Computed values

At the PBEsol0 level, Be3CdZn3S7 [R3m] shows a calculated widest DOS gap near the Fermi level EF of 3.570 eV and a calculated occupied-unoccupied gap of 3.570 eV.
According to r2SCAN+rVV10, Al substituting for Si (site 2 of 2) in Sn3Si3N8 [C2] (1 in 6) has a calculated widest DOS gap near the Fermi level EF of 1.622 eV and a calculated occupied-unoccupied gap of 0.000 eV.
At the PBEsol level, a neutral Sc vacancy (site 3 of 3) in Sc5In3N8 [Amm2] (32-atom cell) shows a calculated widest DOS gap near the Fermi level EF of 1.577 eV and a calculated occupied-unoccupied gap of 0.000 eV.
According to DD-PBE0, a neutral B vacancy in YbBO3 [R-3c] (40-atom cell) (remark: 4f levels left out; 4f moments left out) has a calculated widest DOS gap near the Fermi level EF of 3.595 eV, a calculated occupied-unoccupied gap of 3.315 eV, a total spin magnetic moment of the cell of 3 μ_B and a maximum local spin moment of 0.762 μ_B.